Calculations on an ordered monolayer of the carboxylic acid C9H18O2 (R-COOH → RCOO* + ½ H2, R = octyl) on pristine (111) facet of Au with optB88-vdW on rev-vdW-DF2 geometries (remark: not checked against measurements; without the herringbone reconstruction; a small difference, which magnifies errors) yield a reaction energy per added molecule (on going from 3.92 to 4.58 per nm², negative if favourable) of -0.9 eV and a reaction energy per added molecule (on going from 4.58 to 5.49 per nm², negative if favourable) of -1.1 eV.

With r²SCAN-D4//ωB97X-D3(BJ), we obtain for the gas-phase electron-impact dissociative ionization HC3N + e⁻ → H⁺ + NCCC + 2e⁻ (parent molecule: cyanoacetylene) a thermochemical threshold energy at 0 K of 19.25 eV.

Calculations on the gas-phase dipolar dissociation e⁻ + NCl → N⁺ + Cl⁻ + e⁻ with r²SCAN-D4//ωB97X-D3(BJ) (remark: not checked against measurements) yield a thermochemical threshold energy at 0 K of 14.25 eV.

Calculations on a free-standing (111) film of 8 cation layers cut from rhombohedral (R3) HfO2 (indexed on a 5.1 × 5.1 × 5.1 Å cell, bare, faces named by its polarization as cut) with r²SCAN on r²SCAN+rVV10 geometries (remark: not checked against measurements) yield an energy of the crystal that it was cut from relative to the bulk monoclinic (P21/c) phase of 203.7 meV per cation.

With PBEsol, we obtain for the band of the rock of CH3 bonded to Si (the 2nd highest in wavenumber of 3 such; 2 modes per cell) at the reacting site after the step Si-H* + SiMe3(NMe2) → Si-SiMe3* + HNMe2 on 4H-SiC(0001) with each surface Si atom singly terminated by hydrogen (1.0 nm² surface cell) (remark: not checked against measurements; the product may have lower forms; rough, from few k-points) an infrared intensity (per cell, summed over both in-plane directions) of 210 km/mol.

With PBEsol on r²SCAN+rVV10 geometries, we obtain for rutile-type TiO2 ((001) thin film strained to match RuO2 in plane, space group P42/mnm, a ≤ b in the ideal rutile setting) (remark: this method missed its lab check) an optical permittivity along a of 7.66, an optical permittivity along b of 7.66 and an optical permittivity along c of 8.67.

With r²SCAN+rVV10, we obtain for acetic acid adsorbed on α-quartz SiO2(0001) with 9.7 geminal silanols per nm² (molecular adsorption, coverage 0.70 nm⁻²) a net Bader charge on the adsorbate of 0.02 e and a vacuum level shift on adsorption of -0.60 eV.

Calculations on F on O's site next to N on O's site in InGaZnO4 (P2/m) (Ga and Zn ordered in rows, charge +1, spin 1/2, on the O site with 2 Ga and 2 Zn at a mean 2.03 Å and the O site with 3 In and 1 Zn at a mean 2.12 Å, about Cs symmetry, nucleus: Zn with 3 O at 1.94 to 2.15 Å, 1 N at 1.95 Å and 1 F at 2.20 Å, 1.95 Å from the atom with the most spin) with DD-PBE0 on HSE06 geometries (remark: the isotropic part lacks core polarization) yield an isotropic ⁶⁷Zn hyperfine coupling a of -27.7 MHz and an axial ⁶⁷Zn hyperfine coupling b (A∥ = a + 2b) of -1.45 MHz.

Calculations on the point defect N_i in ruthenium metal (P6_3/mmc) (energetically favored site, nitrogen surrounded by 6 Ru, supplied by NH3 decomposition giving off H2) with RPBE on rescaled r²SCAN geometries (remark: the same calculation in r2SCAN missed its lab check on heats of solution) yield a solution energy (without zero-point energy) of 2.93 eV and a solution energy (with zero-point energy from r2SCAN) of 2.52 eV.

With r2SCAN, we obtain for self-trapped holes (a peroxide at charge +2) in amorphous In2O3 (on atoms within a few Å of an O site at the top of the valence band, originally bonded to In at 2.06 Å, In at 2.15 Å, In at 2.17 Å) (remark: a learned potential made the glass; not checked against measurements, and a related check on crystals missed; a single hole may be bound too weakly; one site in one model) an effective correlation energy U of -0.24 eV.

Calculations on the reaction MoCp(CO)2(NO)* → Mo(CO)2(NO)* + (Cp)* on Mo(321) with harmonic transition-state theory on RPBE//rev-vdW-DF2 (remark: it probably has a faster way to split; only an estimate, as no saddle converged; further bonds break past the saddle) yield a log10 of the forward rate constant in s⁻¹ (200 °C) of 1.3, a log10 of the forward rate constant in s⁻¹ (300 °C) of 3.6, a log10 of the forward rate constant in s⁻¹ (400 °C) of 5.3, a log10 of the backward rate constant in s⁻¹ (300 °C, per site at unit coverages) of -4.9 and a log10 of the reaction probability per collision from the gas (300 °C) of 0.0.

With rev-vdW-DF2//r²SCAN+rVV10, we obtain for the ligand transfer F* + Al(CH3)3 → CH3* + AlF(CH3)2, which hands CH3 to a top Ga atom (originally bonded to 3 F and 2 O; already with 1 CH3 in place of as many F) on fluorinated β-Ga2O3 (010) surface with an F coverage of 11.6 nm⁻² (1.37 nm² supercell) (remark: not checked against measurements; a ligand has nearly transferred in the adsorbed state; the surface is metastable, as it has a lower form) an adsorption energy before reaction (negative if bound) of -1.87 eV.

Calculations on an In atom (bonded to 4 O at 2.04 to 2.18 Å) in amorphous mixed oxide of indium, gallium and zinc in the atomic proportions 5:1:6 (undefected host, quenched structure no. 3) with r2SCAN (remark: such values missed their lab check, which had only other elements; a learned potential made the glass) yield a quadrupole coupling C_Q of ¹¹⁵In of 342 MHz and a field-gradient asymmetry η of 0.09.

With B2GP-PLYP-D3(BJ)//ωB97X-D3(BJ), we obtain for electron-impact ion-pair formation from gas-phase CF2I2 giving CF2I⁺ and I⁻ (remark: not checked against measurements) a thermochemical threshold energy at 0 K of 7.13 eV.

With r²SCAN-D4//ωB97X-D3(BJ), we obtain for the gas-phase dissociative electron attachment e⁻ + 4-MeC6H4NH2 → C7H7 (SMILES Cc1cc[c]cc1) + NH2⁻ (parent molecule: 4-methylaniline) (remark: not checked against measurements) a thermochemical threshold energy at 0 K of 3.64 eV.

With RPBE//rev-vdW-DF2, we obtain for MoF5(ads) on Mo5Si3(110) with Si termination (remark: the same calculation in rev-vdW-DF2 missed its lab check on binding energies; some starts fell apart, so it may be short-lived) a harmonic free energy of adsorption at 10 Pa (200 °C) of 0.34 eV, a harmonic free energy of adsorption at 10 Pa (300 °C) of 0.65 eV and a harmonic free energy of adsorption at 10 Pa (400 °C) of 0.95 eV.